Calculated properties

ωB97M-V//ωB97X-D3(BJ) predicts that the gas-phase dissociation Ti(NH2)2(NMe2)2⁺ → Ti(NH2)2(NMe2) + NMe2⁺ (rearranged) (remark: not checked against measurements) has a fragmentation energy at 0 K of 1.86 eV.
ωB97M-V//ωB97X-D3(BJ) predicts that the gas-phase dissociation LaH(OEt)2⁺ (rearranged) → La(OEt)2⁺ + H (remark: not checked against measurements) has a fragmentation energy at 0 K of 0.71 eV.
ωB97M-V//ωB97X-D3(BJ) predicts that the gas-phase dissociation SnH3(hmds)⁻ → SnH3 + hmds⁻ (hmds: bis(trimethylsilyl)amido) (remark: not checked against measurements) has a fragmentation energy at 0 K of 0.92 eV.
ωB97M-V//ωB97X-D3(BJ) predicts that the gas-phase dissociation Zr(OMe)4(NCMe)⁻ (rearranged) → Zr(OMe)3(NCMe) + OCH3⁻ (NCMe: acetonitrile) (remark: not checked against measurements; the ion may have a lower form) has a fragmentation energy at 0 K of 2.91 eV.
ωB97M-V//ωB97X-D3(BJ) predicts that the gas-phase dissociation TeH(NEt2)⁺ → Te(NEt2)⁺ + H (remark: not checked against measurements; a ground state's spin is unsure; spin-contaminated; the ion is at best metastable) has a fragmentation energy at 0 K of 2.51 eV.
ωB97M-V//ωB97X-D3(BJ) predicts that the gas-phase dissociation Si(OMe)3(acac)⁻ → Si(OMe)3⁻ + acac (acac: acetylacetonato) (remark: not checked against measurements) has a fragmentation energy at 0 K of 3.74 eV.
ωB97M-V//ωB97X-D3(BJ) predicts that the gas-phase dissociation CrO2(OH)(OiPr)⁻ → CrO(OH)(OiPr)⁻ + O (remark: not checked against measurements; the double hybrid and the other functionals disagree) has a fragmentation energy at 0 K of 5.09 eV.
ωB97M-V//ωB97X-D3(BJ) gives the gas-phase dissociation Co(CO)(NO)(thf)⁻ (in loosely held pieces) → Co(CO)(thf)⁻ (as loosely held pieces) + NO (thf: tetrahydrofuran) (remark: not checked against measurements; the double hybrid and the other functionals disagree; spin-contaminated) a fragmentation energy at 0 K of 2.82 eV.
ωB97M-V//ωB97X-D3(BJ) predicts that the gas-phase dissociation IrCp(vtms)(CO)⁺ → IrCp(CO) + SiMe3(vinyl)⁺ (vtms: vinyltrimethylsilane) (remark: not checked against measurements; a ground state's spin is unsure) has a fragmentation energy at 0 K of 4.92 eV.